Simulation summary

Crystal & Space group & Method & Remark & Energy of mixing from La2O3 and Lu2O3 in the Pnma structure [meV/atom] \\
\hline
LaLu$_3$O$_6$ & Pmn2$_1$ & AM05 & doubtful: it includes the strain energy of another functional's geometry & 16.80 \\
La$_5$Lu$_3$O$_{12}$ & Pm & r²SCAN & doubtful: the cell and its end members may not have kept one structure & 69.48 \\